DFT results

| formula | space group | functional | remark | mixing energy relative to Au3Zn2 and Ag3Zn2 in the Immm structure [meV per atom] |
|---|---|---|---|---|
| AgAu5Zn4 | C2/m, no. 12 | optB88-vdW | doubtful: it includes the strain energy of another functional's geometry | -0.516 |